DFT results

DFT (r2SCAN) run on Sr2IrSiSe6 (space group P2_1, No. 4) finished: E_f = -1.19 eV/atom
DFT (r2SCAN) run on AgCd2(PO4)2 (space group I4cm, No. 108) finished: E_f = -1.76 eV/atom
DFT (r2SCAN) run on CdMoN2 (cadmium molybdenum nitride) (space group P6_3/mmc, No. 194) finished: net spin moment = 0.00 μB/atom
r2SCAN+DMFT at 600 K, paramagnetic run on MoO (molybdenum oxide) (space group Pm-3m, No. 221), double counting: following, bands: r2scan, kelvin: 600 finished: paramagnetic DMFT band gap = 0.0 eV, maximum persistent local moment μ_loc (one Cartesian component, paramagnetic DMFT) = 0.49 Bohr magnetons, largest DMFT instantaneous local moment m_inst along the spin quantisation axis = 1.75 Bohr magnetons
DFT (r2SCAN) run on InMoN2 (indium molybdenum nitride) (space group C2/m, No. 12), NM calculation finished: E_f = -0.31 eV/atom
r2SCAN+rVV10 run on AgInZrTe4 (silver indium zirconium telluride) (space group C2/m, No. 12) finished: E_f = -0.57 eV/atom
DFT (r2SCAN) run on Hf5BAs3 (space group P6_3/mcm, No. 193) finished: average volume per atom = 16.9 Å³/atom
DFT (r2SCAN) run on Cu5NbO4 (copper niobium oxide) (space group P2_1/c, No. 14) (remark: the magnetic order is undecided) finished: largest site-resolved magnetic moment = 0.27 Bohr magnetons, magnetization = 0.04 T, spin polarization ratio at the Fermi energy (absolute value) = 50 %, magnetic energy difference ΔE = E_other − E_FM (lowest-energy other order) = 0.0 meV per magnetic atom
DFT (r2SCAN) run on Mn-Pd-Al compound Mn2Pd2Al (space group I4/mmm, No. 139), (103)-oriented surface finished: γ_surf = 1.65 J/m2
r2SCAN+U run on Li5Ni6O9 (lithium nickel oxide) (space group P1, No. 1) finished: largest site-resolved magnetic moment = 1.68 Bohr magnetons, magnetization = 0.20 T, magnetic energy difference ΔE = E_other − E_FM (lowest-energy other order) = -20 meV per magnetic atom
r2SCAN+U run on BiCuO3 (bismuth copper oxide) (space group R3c, No. 161) finished: K_0 = 125 GPa
r2SCAN+rVV10 run on ZnGaAsO (space group Pca21), no spin finished: average volume per atom = 18.0 Å³/atom
DFT (r2SCAN) run on ScWCu2C (scandium tungsten copper carbide) (space group P3, No. 143) finished: mass per unit volume = 9.29 g/cm³, decomposition energy (negative if stable) = 165 meV/atom, energy of cohesion = 5.62 eV/atom, Fermi-level density of states = 0.47 per eV per atom
r2SCAN+U run on CuB2O4 (space group I-42d, No. 122) finished: energy of the lowest non-altermagnetic order relative to the lowest altermagnetic order = -0.1 meV per magnetic atom
DFT (r2SCAN) run on VAu2N (vanadium gold nitride) (space group I4/mmm, No. 139) finished: average volume per atom = 15.1 Å³/atom
r2SCAN+rVV10 run on Rb-K-Au-Bi compound RbKAuBi (space group Ama2, No. 40) finished: mass per unit volume = 6.05 g/cm³, decomposition energy (negative if stable) = 6 meV/atom, energy of cohesion = 2.50 eV/atom